Computed values

compound & space group & case & method & remark & result \\
\hline
CeCoSi & P4/nmm & - & PBE & - & max. atomic moment 0.63 μ_B; magnetic polarization J 0.26 T; magnitude of the spin polarisation of the Fermi-level density of states 88 %; ferromagnetic stabilization energy relative to the lowest competing magnetic order 1 meV per magnetic atom \\
trigonal NaAgSc$_2$O$_4$ & No. 164 & - & HSE06 & - & calculated energy gap 4.19 eV \\
orthorhombic LaPtGe$_2$ & No. 71 & (0 1 3) surface plane & r²SCAN & - & electron work function 3.33 eV \\
monoclinic Na$_2$ThTe$_3$ & No. 15 & - & HSE06 & - & calculated energy gap 1.99 eV \\
cubic potassium hexafluoronickelate(IV) (K$_2$NiF$_6$) & No. 225 & - & r2SCANh & - & magnetic moment 0.00 μB/atom \\
rhombohedral NaReN$_2$ & No. 160 & (11$\bar{2}$0) surface plane & r²SCAN & - & γ$_{surf}$ 2.65 J m⁻² \\
TlAlF6 & P42/m & - & r2SCAN+rVV10 & - & conduction-band effective mass 0.48 m_e \\
Br–Si(O)(O)–O–Si–NH$_2$ dimer under +0.5% strain & - & - & PBE & - & destabilisation due to strain and steric congestion 0.61 eV per dimer \\
InAs/GaIn$_3$PAs$_3$ heterostructure with a cation-first interface and +1% strain in GaIn$_3$PAs$_3$ & - & - & our DFT code (LDA) & positive if it keeps its carrier in the second material & valence band offset (VBO) -0.137 eV; ΔE$_c$ -0.157 eV \\
orthorhombic LaMg$_2$Pd & No. 63 & (1 3 0) surface plane & r2SCAN+rVV10 & - & electron work function 3.45 eV \\
WS2 with 50% WSe2, doped with 10^19.6 cm⁻³ Nb, grown at 475 °C with anion share 0.7 & - & - & VASP (PBEsol with hybrid band edges) & in holes, at the solubility limit & log₁₀ of the upper limit on doping in cm⁻³ 19.40 \\
PdTaNbS6 & Cm & neutral S vacancy, S-rich & r2SCAN+rVV10 & - & ΔE$_f$ 1.76 eV \\